Calculated properties

According to r2SCAN+rVV10, CuAs2F8 (C2/m) has a nearest neighbours (As–F) of 1.77 Å and a nearest neighbours (Cu–F) of 1.80 Å.